Computed values

We ran r²SCAN on Cu substituting for Au in CaPdAuAg in I-4m2 (1 in 8) and found that its lattice parameter a is 4.219 Å, its lattice constant c is 8.350 Å, its average nearest-neighbor distance at the 12-coordinate dopant site is 2.931 Å and its volume change per atom is -0.694 %.
When SrIrBN in P4/nmm is calculated with r²SCAN, the lattice parameter a is 3.773 Å, the lattice constant c is 8.055 Å, the density is 8.822 g/cc, the average distance from each atom to its closest neighbor is 1.925 Å and the shortest interatomic distance is 1.388 Å.